DFT results

crystal, symmetry, method, result
BaPt2InSn, P4/nmm, r²SCAN, states at the Fermi level 0.42 per eV per atom
orthorhombic Na3Am2(BO3)3, Amm2, r²SCAN, "electrons per atom (filled shells, Am 6d) 1.1; band centre from the valence band top (filled shells, Am 6d) -5.05 eV; electrons per atom (filled shells, Am 5f) 6.2; band centre from the valence band top (filled shells, Am 5f) -0.76 eV; electrons per atom (filled shells, B 2p) 1.1; band centre from the valence band top (filled shells, B 2p) -6.16 eV"